DFT results

[DFT (r2SCAN)] wurtzite InSb, Ir-for-In substitution (IrIn), doped with 5.56% iridium: theoretical electronic gap between occupied and empty levels = 0.000 eV